Computed values

We ran r2SCAN+rVV10 on CsHf6N8 (P-3m1) and found that its incompressibility is 112 GPa. We ran r²SCAN on YFeSi (Pnma) and found that its incompressibility is 93 GPa. When Ta3PtGe2C (Fd-3m) is calculated with r²SCAN, the incompressibility is 227 GPa. When Ni8Zn3Ga3Sn10 (P2) is calculated with r²SCAN, the incompressibility is 105 GPa. We ran r²SCAN on RuIr2Zn9 (I4/mmm) and found that its incompressibility is 164 GPa. When Cs2InGaF6 (Fm-3m) is calculated with r²SCAN, the incompressibility is 41 GPa. When Ba4SnAs4 (P4_2/nmc) is calculated with r2SCAN+rVV10, the incompressibility is 40 GPa. When CsAuSn14Te14 (I4/m) is calculated with r2SCAN+rVV10, the incompressibility is 39 GPa. When GdAl34BN36 (P3m1) is calculated with r²SCAN, the incompressibility is 199 GPa. We ran r²SCAN on Tl2MgRh3O8 (P6_3/mmc) and found that its incompressibility is 68 GPa. We ran r²SCAN on CdInAsTe (Pmn2_1) and found that its incompressibility is 48 GPa. When Ti10Ge5N18 (Cm) is calculated with r²SCAN, the incompressibility is 113 GPa. When PdPt3Sc4O14 (C2/m) is calculated with r²SCAN, the incompressibility is 213 GPa. We ran PBEsol on SnSiO3 (P2/c) and found that its incompressibility is 40 GPa. When InSn2S4 (Cmmm) is calculated with r²SCAN, the incompressibility is 53 GPa. We ran r²SCAN on Li6Zn9N8 (Imm2) and found that its incompressibility is 130 GPa. When Mn4Pt5 (I4/mmm) is calculated with LDA, the incompressibility is 218 GPa. We ran r²SCAN on fluorite-type MgH2 and found that its incompressibility is 62 GPa. Experiment gives MgH2 (distorted CaF2 type) a bulk modulus of 47.4 GPa. We ran r²SCAN on Pd6Cu4Au6B (Im-3m) and found that its incompressibility is 165 GPa. We ran r²SCAN on Hf6Ta3Sn4C6 (R-3m) and found that its incompressibility is 170 GPa. When MgZnAlO2(BO3) (Pbam) is calculated with r²SCAN, the incompressibility is 186 GPa. When Nd3Si6N11 (P2_1/c) is calculated with r²SCAN, the incompressibility is 178 GPa. We ran PBEsol on La47RuAl16 (I4/mmm) and found that its incompressibility is 43 GPa. When SrCoAl2 (Cmcm) is calculated with r²SCAN, the incompressibility is 55 GPa. When stannite Cu2HgSnSe4 (I-42m) is calculated with r²SCAN, the incompressibility is 60 GPa. We ran r2SCAN+D4 on GeSi4As (R-3m) and found that its incompressibility is 51 GPa. When Sr2Mg2Sb2Te (R-3m) is calculated with r2SCAN+rVV10, the incompressibility is 41 GPa. When LiCdAlP2 (I212121) is calculated with r²SCAN, the incompressibility is 71 GPa. We ran r²SCAN on Zn2GaO2N (Cmc21) and found that its incompressibility is 164 GPa. When ZnAlSbTe (R3m) is calculated with r2SCAN+rVV10, the incompressibility is 54 GPa. When Sc2SiAs (Cmcm) is calculated with r²SCAN, the incompressibility is 95 GPa. When Cu2CdSiS4 (Pc) is calculated with r²SCAN, the incompressibility is 78 GPa.